As measured, bulk MgSe (zinc blende, F-43m) has a band gap of 4.05 eV (300 K). WC predicts that the (11-20) surface of NiAs-type MgSe (11.5 Å thin film) has a theoretical lowest direct bandgap of 2.223 eV.
HSE06 gives Al incorporated on the Sn sublattice (Al_{Sn}) in YNiSn [P31m] (1/9 substitution) a substitution energy E_sub of 0.4 eV.
r2SCAN predicts that the (110) surface of ZrV4Ru5 [P4/mmm] (4.2 Å thin film) has an E_surf of 2.4 J m-2.
MACE-MPA-0 (machine-learned potential) gives the (100) surface of ThCuPO [P4/nmm] (3.9 Å thin film) an E_surf of 1.0 J m-2.